Simulation summary

Compound	Space group	Case	Functional	Remark	Result
Si(100)-(2×1):F with F–Si–Si–F dimers	-	Zr atom (bonded to 4 Cl, and to 2 F of the surface) of intact adsorbed ZrCl4, surface concentration Γ = 0.85 nm⁻²	HSE06 ΔSCF on r²SCAN+rVV10 geometries	its lab check passed, but had no case like this; its calibration, in a metal, may not carry over; at best metastable, as a reacted form is lower; less sure, as electrons probably drifted into a level that the hole pulls down; less sure for a transition metal in a compound	core-level Zr 3d5/2 binding energy (from the vacuum level of the adsorbate-free surface, calibrated to one measured line) 188.42 eV
clean AlN(10-10)	-	C atom (bonded to F and 2 C, and to Al of the surface) of intact adsorbed hexafluorobutadiene, surface concentration Γ = 1.08 nm⁻²	HSE06 ΔSCF on r²SCAN+rVV10 geometries	its lab check passed, but had no case like this; at best metastable, as a reacted form is lower	core-level C 1s binding energy (from the vacuum level of the adsorbate-free surface, calibrated to one measured line) 291.51 eV
SiHCl2 adsorbed on Si-terminated CoSi2(111) precovered with 5.4 Co per nm²	-	1.12 nm² cell	rev-vdW-DF2	-	shortest bond from adsorbate Cl to surface Co 2.33 Å; shortest bond from adsorbate Si to surface Co 2.24 Å; shortest bond from adsorbate Si to surface Si 2.79 Å; shortest bond from adsorbate H to surface Co 1.61 Å; Cl-Si bond length within the adsorbate 2.22 Å; Si-H bond length within the adsorbate 1.69 Å
bixbyite In2O3	Ia-3	interstitial F next to interstitial H, net spin 1 μB at charge +1 and 0 μB at charge 0	hybrid DFT (HSE06)	from an extrapolated curve; such values missed their lab check	relaxation energy (charge +1, from the geometry of charge 0) 0.77 eV; Huang Rhys factor (charge +1, from the geometry of charge 0) 28
4H-SiC:Mn (P63mc, [Mn] = 1.3×10²¹ cm⁻³, 2.78% of Si sites)	-	ordered neutral k-site dopants, 4 C neighbors, undoped-host lattice (r2SCAN), site sym. 3m, w/o SOC	DFT (r2SCAN)	not checked against measurements; another form is close in energy, and other methods may prefer it	theoretical change in the band gap on doping (between the host-like band edges) 0.081 eV
beta-Si3N4	P63/m	C on Si's site next to C on Si's site, net spin 1 μB at charge -1 and 0 μB at charge -2, in a metastable form at charge -2	DFT (r2SCAN)	one charge is never the lowest (negative U); such values missed their lab check	emission width at 0 K (hole capture at charge -2) 0.69 eV
aqueous conversion of [Hg(C2HO4)(H2O)5]⁺ (octahedral, singlet, ligand bound by 1 carboxyl O, protonated at carboxyl O) to [Hg(C2HO4)(H2O)4]⁺ (trigonal bipyramidal, singlet, ligand bound by 1 carboxyl O, protonated at carboxyl O)	-	balanced by liquid water; ligand, in any protonation state: oxalate	PBE0-D3(BJ)/SMD//B3LYP-D4 with no outer waters	not checked against measurements	standard Gibbs energy change at 25 °C 8.9 kJ/mol
α-quartz SiO2	P3221	Re on Si's site, charge 0, spin 1/2, about C2 symmetry, nucleus: Si with 4 O at 1.60 to 1.63 Å, 3.13 Å from the atom with the most spin, mean of 2 alike	PBEsol on HSE06 geometries	-	net spin on the atom (in its Voronoi cell) 0.006 electrons
monoclinic ZrO2	P21/c	Fe on Zr's site, net spin 5 μB at charge -1 and 4 μB at charge -2	r²SCAN + one-dimensional multiphonon theory with HSE06 coupling	from an extrapolated curve; such values missed their lab check badly, and real capture can be far faster	direct multiphonon capture cross-section at 300 K (electron capture at charge -1) 9.3e-19 cm²
amorphous oxide of In and Zn in the atomic ratio 1:1	-	Zn atom (bonded to 4 O; 3.63 Å from the defect) at an O vacancy holding one H (charge +1; as H on metal; the missing O was bonded to 1 In and 2 Zn; nearest metals Zn at 1.7 Å, Zn at 1.9 Å, In at 2.2 Å, Zn at 3.3 Å and Zn at 3.5 Å)	DFT (r2SCAN)	not checked against measurements; a learned potential made the glass; without the cell's charged background, about 0.2 eV higher per unit of positive charge; with the core hole its sign may differ	initial-state Zn 1s binding-energy shift (relative to its element's mean in the defect-free film) 0.01 eV; initial-state Zn 1s binding-energy shift (relative to the same atom without the defect) -0.03 eV
bare Cu(110)	-	ordered monolayer of the phosphonic acid C18H39O3P (R-PO(OH)2 → RPO3H* + ½ H2, R = octadecyl), 3.72 molecules per nm², 1 per cell	r²SCAN+rVV10 on rev-vdW-DF2 geometries	this kind of calculation missed its lab check; such changes were mostly too negative; a thicker slab binds a little more weakly	change in work function on coating -0.65 eV
a-SiC:H with 42 at.% H (modeled as Si40C44H60)	-	reaction Si-H + HBr → Si-Br + H2 of one molecule with one Si-H bond, one 1.49 Å bond chosen for a low-energy saddle point, first coordination shell 1 H + 3 C around the attacked Si and 1 Si around the leaving H	PBE0-D3(BJ) on r²SCAN+rVV10 geometries	not checked against measurements; the glass is a bond-switching model	energy of the molecule beside the bond before it reacts (relative to the free gas and the empty glass) -0.12 eV
5-atom Bi nucleus on a Rh(111) substrate	-	lowest-energy isomer identified, without surface reaction	RPBE	the same calculation in r2SCAN+rVV10 missed its lab check; a larger cell may hold a lower, longer shape	binding energy per atom against isolated adatoms (positive if bound) -0.09 eV; energy to detach one atom as an isolated adatom -0.25 eV; binding energy per atom against free atoms (positive if bound) 3.55 eV
CuCl (110)	-	reaction Cu* + Cl* + CH3OH(g) → Cu vacancy + Cu(OCH3)(g) + HCl(g) at a top Cu atom (originally bonded to 3 Cl), cell area 1.60 nm²	r²SCAN+rVV10	this method missed its lab check on which materials etch; the whole slab distorted, so it may not be the real surface	overall reaction energy per atom removed 4.33 eV
hydroxylated hexagonal La2O3(0001), with 10.0 OH per nm²	-	band of the bend of OH bonded to three La (mixed with the antisymmetric La-O stretch of OH bonded to three La; the 5th highest in wavenumber of 6 such; 6 modes per cell), 1.2 nm² cell	DFT (PBEsol)	not checked against measurements; one of several forms of this termination; rough, from few k-points	infrared intensity (per cell, summed over both in-plane directions) 830 km/mol
aqueous-phase silicon–germanium bond oxidation of Si(OH)3-GeH3 (a model cluster for SiGe) with H2O2 as the oxidant and F⁻ present	-	+3 explicit H2O, [preassociated etchant] = 1 M, stepwise oxidation	r²SCAN-D4/SMD//B3LYP-D4	this method missed its lab check; the change with temperature is unreliable; ωB97M-V's barriers for Ge and SiGe are far above those from measured etch rates	log10 of the Eyring rate per bond in s⁻¹ (80 °C, 1 mol/L of preassociated etchant) 7.1